Q: What does r2SCAN+rVV10 give for PuTlBr4 in C2/m?
A: The average atomic basin volume of thallium from Bader analysis is 33.1 Å3, the average atomic basin volume of plutonium from Bader analysis is 21.6 Å3 and the average atomic basin volume of bromine from Bader analysis is 38.4 Å3.

Q: What does r²SCAN give for TiK2Si6O15 in P-1?
A: The average atomic basin volume of potassium from Bader analysis is 20.5 Å3, the average atomic basin volume of titanium from Bader analysis is 6.8 Å3, the average atomic basin volume of silicon from Bader analysis is 2.8 Å3 and the average atomic basin volume of oxygen from Bader analysis is 16.9 Å3.

Task: estimate the r²SCAN result for Pt3CoNb4 in Pmm2.
Answer: average atomic basin volume of niobium from Bader analysis 13.6 Å3, average atomic basin volume of cobalt from Bader analysis 14.4 Å3 and average atomic basin volume of platinum from Bader analysis 19.4 Å3

Q: What does r²SCAN give for PtLaSr2 in Amm2?
A: The average atomic basin volume of strontium from Bader analysis is 37.4 Å3, the average atomic basin volume of lanthanum from Bader analysis is 41.7 Å3 and the average atomic basin volume of platinum from Bader analysis is 41.7 Å3.

Q: What does r²SCAN give for AlCuNi2 in P4/mmm?
A: The average atomic basin volume of nickel from Bader analysis is 13.6 Å3, the average atomic basin volume of copper from Bader analysis is 12.1 Å3 and the average atomic basin volume of aluminum from Bader analysis is 5.5 Å3.

Q: What does r²SCAN give for ScAcO3 in Imma?
A: The average atomic basin volume of scandium from Bader analysis is 8.0 Å3, the average atomic basin volume of actinium from Bader analysis is 21.0 Å3 and the average atomic basin volume of oxygen from Bader analysis is 13.4 Å3.

Q: What does r2SCAN+rVV10 give for RbCsAs in Pmma?
A: The average atomic basin volume of cesium from Bader analysis is 44.0 Å3, the average atomic basin volume of rubidium from Bader analysis is 34.5 Å3 and the average atomic basin volume of arsenic from Bader analysis is 49.8 Å3.

Task: estimate the r²SCAN result for Pt4Rh5V4 in I4/m.
Answer: average atomic basin volume of vanadium from Bader analysis 9.1 Å3, average atomic basin volume of rhodium from Bader analysis 15.2 Å3 and average atomic basin volume of platinum from Bader analysis 17.4 Å3

Task: estimate the r²SCAN result for InAlF6 in P-31c.
Answer: average atomic basin volume of indium from Bader analysis 11.1 Å3, average atomic basin volume of aluminum from Bader analysis 3.0 Å3 and average atomic basin volume of fluorine from Bader analysis 13.6 Å3

Q: What does r²SCAN give for ScHf3Ir2 in Pmc21?
A: The average atomic basin volume of scandium from Bader analysis is 11.6 Å3, the average atomic basin volume of hafnium from Bader analysis is 15.1 Å3 and the average atomic basin volume of iridium from Bader analysis is 31.3 Å3.

Task: estimate the r²SCAN result for RhCuZn2 in I4/mmm.
Answer: average atomic basin volume of rhodium from Bader analysis 17.0 Å3, average atomic basin volume of copper from Bader analysis 12.0 Å3 and average atomic basin volume of zinc from Bader analysis 11.3 Å3

Task: estimate the r²SCAN result for Ag3SeF in P2_1/c.
Answer: average atomic basin volume of silver from Bader analysis 17.8 Å3, average atomic basin volume of selenium from Bader analysis 23.6 Å3 and average atomic basin volume of fluorine from Bader analysis 12.4 Å3

Task: estimate the r²SCAN result for SnRh5Sc2B2 in P4/mbm.
Answer: average atomic basin volume of scandium from Bader analysis 10.0 Å3, average atomic basin volume of rhodium from Bader analysis 17.2 Å3, average atomic basin volume of tin from Bader analysis 16.2 Å3 and average atomic basin volume of boron from Bader analysis 7.9 Å3

Q: What does r²SCAN give for Ir2NiCo in C2/m?
A: The average atomic basin volume of cobalt from Bader analysis is 10.1 Å3, the average atomic basin volume of nickel from Bader analysis is 10.4 Å3 and the average atomic basin volume of iridium from Bader analysis is 15.3 Å3.

Q: What does r2SCAN+rVV10 give for Nb2OTe4Cl10 in P-1?
A: The average atomic basin volume of niobium from Bader analysis is 10.4 Å3, the average atomic basin volume of oxygen from Bader analysis is 13.9 Å3, the average atomic basin volume of tellurium from Bader analysis is 34.4 Å3 and the average atomic basin volume of chlorine from Bader analysis is 29.2 Å3.

Task: estimate the r2SCAN+rVV10 result for NpY3Cs4Se8 in R-3m.
Answer: average atomic basin volume of cesium from Bader analysis 37.1 Å3, average atomic basin volume of yttrium from Bader analysis 15.6 Å3, average atomic basin volume of neptunium from Bader analysis 22.2 Å3 and average atomic basin volume of selenium from Bader analysis 37.8 Å3